First-principles data

Fe_6/GaAs(110) (clean surface), most favorable adsorption geometry found, cluster unreacted with the surface by rev-vdW-DF2 (remark: the same calculation in r2SCAN+rVV10 missed its lab check; includes a change of depth between the clusters; a larger cell may hold a lower, longer shape; rests on an intact structure that is metastable against reacting with the surface) => fragmentation energy, N → 4 + 2 atoms, both fragments adsorbed 0.56 eV
one chlorine atom on free-standing monolayer hexagonal BN with a Stone–Wales defect, site reached on arriving from above, the relaxed defect's two sides being inequivalent and one designated upper by rev-vdW-DF2 on r²SCAN+rVV10 geometries (remark: bonds of the sheet break open; new bonds form within the sheet; the atom heals the defect) => total spin moment Ms 1 μB
NbSi2 (space group P6222), C40 structure, in tension along [10-10], other stresses relaxed by r2SCAN (remark: this method missed its lab check) => theoretical tensile strength, taken at the first true-stress peak 25.9 GPa, ratio of theoretical strength to Young's modulus (σth/E) 0.075
the aqueous cleavage of the Si-Ge bond of SiH2(GeH3)-GeH3 (a cluster model of SiGe) by HF2⁻, 4 further explicit waters, etchant at 1 mol/L, associative path by PBE0-D3(BJ)/SMD//B3LYP-D4 (remark: this method missed its lab check; in ωB97M-V/SMD it lies below a neighboring minimum, so is no barrier from that side) => ΔG(isolated reactants → H-transfer TS4) at 25 °C 68.6 kJ/mol
non-crystalline Al2O3 carrying 7.2 OH per nm² of surface, N atom (bonded to 2 C and Mo, and to Al of the surface) of intact adsorbed Mo(NtBu)2(NMe2)2, at a coverage of 0.45/nm² by r²SCAN ΔSCF on r²SCAN+rVV10 geometries (remark: its lab check passed, but had no case like this; one small patch, and a learned potential made the glass; the surface is metastable, as it has a lower form; at best metastable, as a reacted form is lower; a bond of the surface opens) => binding energy Eb of the nitrogen 1s level with respect to the vacuum level of the surface without adsorbates (calibrated to one measured line) 403.99 eV
rutile tin dioxide (space group P42/mnm), Ta–Zn defect pair (TaSn–ZnSn), charge +1, spin 1, about C1 symmetry, nucleus: Sn with 6 O at 2.01 to 2.15 Å, 2.15 Å from the atom with the most spin, mean of 2 alike by DD-PBE0 on HSE06 geometries => N↑ − N↓ in the atom's Voronoi cell -0.006 electrons
reaction Ir(EtCp)(chd)* + O* → Ir(EtCp)* + cyclo[CH(O)CHCH2CH2CHCH]* on Ir(100), chd: 1,3-cyclohexadiene by r²SCAN+rVV10//rev-vdW-DF2 (remark: this method puts whole depositions too far uphill; an adsorbed state has a lower form, perhaps behind a barrier) => reaction energy relative to isolated adsorbed species, without coadsorbate interactions -4.21 eV
β-gallium(III) oxide (space group C2/m), P substitutional on O (PO), 4-fold Ga-coordinated O site, mean distance 2.01 Å, total magnetic moment 1 μB for q = +4 and 0 μB for q = +3 by HISS + one-dimensional multiphonon theory with HSE06 coupling (remark: it has rearranged away from the named sites; one charge is never the lowest (negative U); the same atoms are lower as another defect; an unsure charge correction; one vibration describes it poorly; other routes probably dominate; such values missed their lab check badly, and real capture can be far faster) => direct multiphonon-emission cross section for conduction-band electron capture at room temperature, q = +4 3.5e-20 cm²
gallium and lanthanum co-doped zinc blende AlN, 12.5 at.% Ga and 12.5 at.% La on the cation sublattice, σ = 0, single SQS configuration, Al36Ga6La6N48 by LDA (remark: not checked against measurements) => lattice parameter a 4.493 Å
3C-silicon carbide (space group F-43m), Si interstitial (Si_i), 3C polytype, charge +4, Td symmetry, atom: the defect's Si, with 4 C and 6 Si as neighbours by PBEsol at r²SCAN's lattice => Einstein frequency along the stiffest axis (all other atoms fixed) 552 1/cm
fluorinated bixbyite-type In2O3(111) with a bridging F density of 3.4 nm⁻², recoil ejection of O from the surface, PKA: O with 4 O–In bonds to the surface, depth from topmost atom: 1.83 Å, direction: outward normal, cell: 1.78 nm², temperature: 0 K by r²SCAN molecular dynamics (remark: not checked against measurements; from the kinematics of one elastic head-on hit from behind, so not a sputtering threshold) => minimum incident He ion energy to reach the recoil threshold 12.4 eV, minimum incident Ne ion energy to reach the recoil threshold 8.07 eV, minimum incident Ar ion energy to reach the recoil threshold 9.75 eV, minimum incident Kr ion energy to reach the recoil threshold 14.8 eV, minimum incident Xe ion energy to reach the recoil threshold 20.6 eV, electron beam energy at the knock-on threshold 55.1 keV
Ru(chd)(CO)3* → Ru(cyclo[CH2CHCHCHCHCH])(CO)3* + H* (chd = 1,3-cyclohexadiene) on Ru(10-15) with a preadsorbed NH layer of 5.9 per nm², 1.69 nm² cell, chd: 1,3-cyclohexadiene by RPBE//rev-vdW-DF2 (remark: the layer rearranges into a higher form than its reference, and a lower one may exist; the search may have missed a lower arrangement of the layer; DFT didn't follow the whole path) => saddle-point energy with respect to the gaseous reactant 1.21 eV